Calculated properties

We ran harmonic transition-state theory on RPBE//rev-vdW-DF2 on the reaction ScCp3* → Sc(cyclo[CCHCHCHCH])Cp2* + H* on Al/Sc-terminated Al3Sc(111) precovered with 6.9 H per nm² (2.03 nm² cell) (remark: the surface itself rearranges; the search may have missed a lower arrangement of the layer; any barrier to entering the layer is left out; only an estimate, as no saddle converged; may be too fast, as any rise to the separated fragments isn't counted) and found that its log10 of the reaction probability per collision from the gas (300 °C, if the layer doesn't block it) is -14.9.

We ran DD-RSH-CAM on palladium substituting for titanium (PdTi) in tetragonal TiPbO3 (remark: this charge state isn't settled) and found that its distance from the Pd atom to its nearest neighbour, O (charge +4) is 1.92 Å, its displacement of the Pd atom from the lattice site (charge +4) is 0.43 Å, its distance from the Pd atom to its nearest neighbour, O (charge +3) is 1.89 Å, its displacement of the Pd atom from the lattice site (charge +3) is 0.53 Å, its distance from the Pd atom to its nearest neighbour, O (charge +1) is 1.87 Å and its displacement of the Pd atom from the lattice site (charge +1) is 0.48 Å.

We ran optB88-vdW//rev-vdW-DF2 on the Si3H8* → SiH3SiHSiH3* + H* step on a CoSi(100) slab with Co/Si termination and 2.6 acac per nm² already adsorbed (1.56 nm² cell, acac: acetylacetonate) (remark: the same calculation in rev-vdW-DF2 missed its lab check on clean surfaces' barriers; the clean surface's cell may differ in width; the clean surface's value is doubtful) and found that its energy of the transition state less that on the clean surface, both relative to the gas is 1.70 eV.

When a Zn atom (bonded to 4 O; 3.29 Å from the defect) at interstitial H (charge -1; as a hydroxyl; nearest metals Zn at 2.4 Å, Zn at 2.4 Å, Ga at 2.5 Å, Zn at 2.9 Å and Zn at 3.1 Å) in non-crystalline Ga-Zn oxide of metal composition Ga:Zn = 1:2 is calculated with LAK on r²SCAN geometries (remark: such values missed their lab check; a learned potential made the glass; metals trap two of the electrons, and in HSE06 such forms are almost never as stable as charge +1; includes a lasting rearrangement of the glass), the quadrupole coupling C_Q of ⁶⁷Zn is 18.9 MHz.

When an O atom (bonded to 4 Zn; 3.24 Å from the defect) (the lower in coupling of 2 such) at an O vacancy (charge 0; the missing O was bonded to 4 Zn; nearest metals Zn at 1.5 Å, Zn at 1.5 Å, Zn at 1.9 Å, Zn at 2.4 Å and Zn at 3.4 Å) in non-crystalline Ga-Zn oxide of metal composition Ga:Zn = 1:5 is calculated with r2SCAN (remark: such values missed their lab check; a learned potential made the glass), the quadrupole coupling C_Q of ¹⁷O is 1.63 MHz and the field-gradient asymmetry η is 0.65.

We ran transition-state theory on PBEsol on a single Ru adatom at an A step (with a square microfacet), with Co in every third site of its edge, of Ru(0001) (remark: the same calculation in r2SCAN+rVV10 missed its lab check on barriers; a lower route may have been missed; functionals disagree on its spin; the added element's arrangement is assumed) and found that its rate per path of hopping along the step's foot (25 °C) is 1.5e-12 s⁻¹, its rate per path of hopping along the step's foot (100 °C) is 1.4e-07 s⁻¹, its rate per path of hopping along the step's foot (250 °C) is 0.061 s⁻¹ and its rate per path of hopping along the step's foot (400 °C) is 83 s⁻¹.

When the reaction SiH3Cl(g) → SiH2Cl* + H* (dissociative adsorption) at the two atoms of the upper terrace's last dimer (bare Si and bare Si) on H-covered Si(001)-(2×1) with rebonded SB step edges, apart from the reacting sites (surface supercell of 4.73 nm²) is calculated with transition-state theory on HSE06-D3(BJ)//r²SCAN+rVV10 with a CCSD(T) cluster correction (remark: r2SCAN+rVV10 missed its lab check on barriers), the log10 of the rate constant of crossing the barrier in s⁻¹ (from the adsorbed state, 800 °C) is 8.5 and the log10 of the rate constant of crossing the barrier in s⁻¹ (from the adsorbed state, 1000 °C) is 8.9.

When the gas-phase abstraction TS for Sn(CH3)4 + Cl → Sn(CH2)(CH3)3 + HCl (doublet PES) is calculated with ωB97X-D3(BJ), the magnitude of the imaginary frequency is 964 cm-1, the total Hirshfeld charge on the first reactant's atoms is 0.19 e and the net spin population on the first reactant's atoms is 0.67.

We ran PBEsol on r²SCAN+rVV10 geometries on a free-standing (101) film of 8 cation layers cut from polar orthorhombic (Pca21) ZrO2 (polar axis c, with 1 × (O replaced by 2 Cl) on each face per 37 Å² cell, faces named by its polarization as cut) (remark: not checked against measurements; the film left that phase as it relaxed, and what it became depends on the search; the bare film is only metastable) and found that its energy change from the bare film (per O replaced by 2 Cl, taking up HCl and giving off H2O, negative if favorable) is -2.975 eV.

We ran rev-vdW-DF2 on an ordered monolayer of the alkyne C20H38 (R-C≡CH → RCC* + ½ H2, R = octadecyl) on clean Ag(111) single-crystal surface (remark: not checked against measurements; a small difference, which magnifies errors) and found that its reaction energy per added molecule (on going from 3.97 to 4.63 per nm², negative if favourable) is -1.8 eV and its reaction energy per added molecule (on going from 4.63 to 5.56 per nm², negative if favourable) is -1.6 eV.

When Zn on the Ti sublattice at the (131) twin in C54 TiSi2 (1.37 at./nm² of solute, a < b < c) is calculated with LAK + Landauer transport (remark: the same calculation in r2SCAN missed its lab check on pure metals' clean boundaries; may not be converged), the specific resistance added to the clean boundary's is 0.13 fΩ m², the specific resistance is 2.04 fΩ m², the mean electron reflection probability is 56.1 % and the Landauer conductance per area is 0.2755 ×10¹⁵ S/m².

We ran r²SCAN+rVV10 on 4H polytype SiC(11-20), adsorbed O coverage 3.7 nm⁻² on the initially clean surface (cell area 1.07 nm²) (remark: a lower structure may exist; a rebuilt layer, which a real surface needn't reach) and found that its number of broken back bonds in the cell is 10.

We ran ωB97M-V/SMD//B3LYP-D4 on the aqueous cleavage of the Si-N bond of SiH(OH)2-NHSiH3 (a cluster model of silicon nitride) by two HF (3 further explicit waters, etchant at 1 mol/L, its parts already together, associative path) (remark: this method missed its lab check; ωB97M-V's Si-N barriers are far below those from measured etch rates) and found that its Gibbs energy barrier at 25 °C (largest rise from the reactants or any minimum reached first) is 46.0 kJ/mol and its log10 of the Eyring rate per bond in s⁻¹ (25 °C, 1 mol/L of preassociated etchant) is 4.7.

We ran DD-PBE0 on HSE06 geometries on hafnium substituting for aluminum next to zinc substituting for aluminum (HfAl–ZnAl) in alpha-Al2O3 (charge +1, spin 1/2, about C1 symmetry, nucleus: O with 4 Al at 1.86 to 1.99 Å, 2.4 Å from the atom with the most spin) (remark: HSE06, which gave the structure, may spread the hole too far) and found that its isotropic ¹⁷O hyperfine coupling a is -14.4 MHz, its axial ¹⁷O hyperfine coupling b (A∥ = a + 2b) is -16.0 MHz, its quadrupole coupling eQVzz/h of ¹⁷O is 2.82 MHz and its net spin on the atom (in its Voronoi cell) is 0.091 electrons.

When a Zn atom (bonded to 5 O; 2.44 Å from the defect) at interstitial H (charge -1; as a hydroxyl; nearest metals Zn at 2.4 Å, Ga at 2.4 Å, Zn at 2.4 Å, Zn at 2.7 Å and Ga at 3.1 Å) in amorphous InGaZnO_x (In/Ga/Zn molar ratio 2/1/3) is calculated with HSE06 on r²SCAN geometries (remark: such values missed their lab check; a learned potential made the glass; it may ionize in a larger cell; metals trap two of the electrons, and in HSE06 such forms are almost never as stable as charge +1), the quadrupole coupling C_Q of ⁶⁷Zn is -10.0 MHz.

When Sr/InSe monolayer with one upper-face Se monovacancy (one Sr atom, no substrate) (at the preferred binding site) is calculated with r²SCAN+rVV10 (remark: a lower state that displaces an atom of the sheet isn't counted), the height above the sheet's mid-plane is -4.41 Å, the Bader charge of Sr is 1.53 e, the Hirshfeld moment of Sr is 0.00 μB, the net spin moment is 0.0 μB and the shortest Sr-Se distance is 2.87 Å.

We ran LDA on wurtzite Al0.67Sc0.33N alloyed with Hf at 8.33% of the metal sites and C at 8.33% of the non-metal sites (unstressed, disorder represented by a single Al28Sc16Hf4C4N44 quasirandom cell) (remark: not checked against measurements) and found that its lattice constant a is 3.329 Å and its lattice constant c is 4.811 Å.

We ran rev-vdW-DF2 on CF2CCHCCF adsorbed on Al/Cu-terminated θ-CuAl2(101) and found that its zero-point energy change on adsorption is 0 eV, its net Bader charge on the adsorbate is -2.79 e, its work function change on adsorption (one adsorbate per 1.41 nm²) is 0.57 eV and its highest harmonic wavenumber of the adsorbate is 2997 cm-1.

When interstitial Au in zinc-blende CdTe (F-43m) is calculated with r²SCAN+rVV10, the Bader charge of the Au atom (defect charge +1) is -0.25 e.

When silicon substituting for lanthanum next to strontium substituting for lanthanum (SiLa–SrLa) in hexagonal La2O3 (P-3m1) (lowest-energy configuration for each charge state) is calculated with DD-r²SCAN (remark: not checked against measurements), the lowest principal value of the elastic dipole (positive if it expands the crystal) (charge 0) is -12.3 eV, the middle principal value of the elastic dipole (positive if it expands the crystal) (charge 0) is -10.9 eV and the highest principal value of the elastic dipole (positive if it expands the crystal) (charge 0) is 2.7 eV.

We ran r²SCAN+rVV10 on a bilayer of SnSSe (S-Sn-Se from the bottom) on SnSSe (Se-Sn-S from the bottom) in AcB CaB stacking (stacking listed bottom to top, anions in uppercase) (remark: not checked against measurements) and found that its interlayer spacing between the facing atomic planes is 3.001 Å, its electrostatic potential step (vacuum above minus below) is -18.6 mV, its interlayer shear mode of rigid layers is 17.9 cm-1, its interlayer breathing mode of rigid layers is 28.8 cm-1, its mean electrostatic potential at the upper layer's atoms minus the lower's is -20.4 mV and its electron transfer from the lower layer to the upper is 0.69 ×10¹² cm⁻².

When 6-atom Zn nucleus on an Al(111) substrate (adsorption only, no surface reaction) is calculated with PBEsol (remark: the same calculation in r2SCAN+rVV10 missed its lab check; a larger cell may hold a lower, longer shape), the energy of the heaped or upright form less the flat-lying form is 0.18 eV.

When carbon substituting for oxygen (CO) in ferroelectric orthorhombic HfO2 (O site, CN = 4 (Hf), d_avg = 2.18 Å, M = 0 μB (q = +4), 1 μB (q = +3), metastable at q = +3) is calculated with r2SCAN (remark: it has rearranged away from the named sites; such barriers missed their lab check, and real ones can be far lower), the classical capture barrier from the configuration-coordinate curves (hole capture at charge +3) is 1.46 eV.

We ran PBEsol on the band of the rock of CH3 bonded to N (the lower in wavenumber of 2 such; 3 modes per cell) at the reacting site after the step SiMe3(NMe2) → SiMe3* + NMe2* on bare InAs(110) (1.6 nm² cell) (remark: not checked against measurements; the product may have lower forms) and found that its infrared intensity (per cell, field normal to the surface) is 1.4 km/mol.

We ran r²SCAN with half a core hole on an O atom (neighbours Ga at 1.88 Å (which has 4 O), Ga at 1.88 Å (4 O), Ga at 1.97 Å (5 O)) in non-crystalline Ga-Zn oxide of metal composition Ga:Zn = 1:1 (quenched sample no. 5, free of defects, convolved with a 1 eV broadening function, energies calibrated on the observed peak of ZnO) (remark: such values missed their lab check; a learned potential made the glass) and found that its onset of the O K-edge absorption (where the cross-section reaches 0.25 Mb) is 532.97 eV, its centroid of the O K-edge absorption (over 528 to 548 eV) is 538.98 eV, its peak energy of the O K-edge absorption (1st of 2 peaks) is 536.4 eV and its peak energy of the O K-edge absorption (2nd of 2 peaks) is 545.5 eV.

We ran r²SCAN molecular dynamics on a recoiling O atom in InGaZnO4 (layered, Ga/Zn-ordered structure, axes b < a < c, bonded to 2 Ga and 2 Zn, 182-atom cell at 0 K, kicked along [1 -0.3 -0.75], 42° from pointing at a bonded neighbour, on a line that passes 0.3 Å from the O atom 2.6 Å ahead, one trajectory after a recoil of 24.8 eV) and found that its final distance of the struck atom from its site is 0.1 Å.

We ran ωB97M-V//ωB97X-D3(BJ) on an intermediate of the gas-phase ligand exchange Rh(EtCp)(cod) + AlH3 → RhH(cod) + AlH2(EtCp) (singlet, with both the old and the new bonds; cod: 1,5-cyclooctadiene) (remark: not checked against measurements) and found that its enthalpy at 298 K relative to the separated reactants is -52.4 kJ/mol.

When oxygen interstitial close to the amorphous HfO2/amorphous In2O3 interface (a-In2O3 side, 2.3 Å from interface 2, nearest neighbors 1 In and 1 O (q = +2), 3 In (q = -2)) is calculated with HSE06 (remark: one site in one model; shallow levels aren't counted; the defect moves or rebonds away from this site; its depth differs with its charge), the stable charge with the Fermi level at the VBM of amorphous In2O3 is 2 e and the stable charge with the Fermi level at the CBM of amorphous In2O3 is -2 e.

We ran PBEsol ΔSCF on r²SCAN+rVV10 geometries on a surface Ga atom (bonded to 3 As, and to O of the adsorbate; 0.4 Å below the adsorbate-free surface's top heavy atom; one of 3 alike) beside reacted N2O (split into N2 (with no bond to the surface) and O (on Ga)) on GaAs(110) (clean surface) (surface coverage 0.74 nm⁻²) (remark: its lab check passed, but had no case like this; its calibration, in a metal, may not carry over; other products may be lower) and found that its core-level Ga 2p3/2 binding energy (from the vacuum level of the adsorbate-free surface, calibrated to one measured line) is 1121.67 eV.

When the GaN(10-10) surface carrying 6.1 adsorbed hydrogen atoms per nm², with no adsorbates beforehand (cell area 0.99 nm²) is calculated with r²SCAN+rVV10, the mean Bader charge (added H bonded to 1 N) is 0.37 e and the mean H-N bond length (added H bonded to 1 N) is 1.020 Å.

We ran HSE06 on r²SCAN geometries on an In atom (bonded to 6 O; 3.06 Å from the defect) at interstitial H (charge -1; as a hydroxyl; nearest metals Ga at 2.6 Å, In at 2.7 Å, In at 2.9 Å, In at 2.9 Å and Ga at 2.9 Å) in amorphous In-Ga oxide (In:Ga = 1:1) (remark: such values missed their lab check, which had only other elements; a learned potential made the glass; metals trap two of the electrons, and in HSE06 such forms are almost never as stable as charge +1) and found that its quadrupole coupling C_Q of ¹¹⁵In is -167 MHz.

When a stepped Ta(110) surface with a single Pt adatom at a close-packed step is calculated with RPBE, the energy at the step's foot relative to the terrace is -0.309 eV.